When Ni (nickel) (Fm-3m, No. 225) (tensile axis ∥ [111], all other σij = 0) is calculated with PBEsol (remark: past the first instability in PBEsol), the d(Ni–Ni) (most elongated Ni–Ni bond, tensile strain ε = 30%) is 2.938 Å. We ran r2SCAN on NiAl (nickel monoaluminide) (Pm-3m, No. 221) (sheared along [100] on (001), cell otherwise free to relax) (remark: past the first instability in r2SCAN) and found that its bond length d of the most stretched Ni–Ni pair at a shear strain of 19.2% is 3.087 Å, its bond length d of the most stretched Ni–Ni pair at a shear strain of 21% is 3.200 Å, its bond length d of the most stretched Ni–Ni pair at a shear strain of 22.3% is 3.284 Å, its bond length d of the most stretched Ni–Ni pair at a shear strain of 24.5% is 3.420 Å and its bond length d of the most stretched Ni–Ni pair at a shear strain of 28% is 3.577 Å.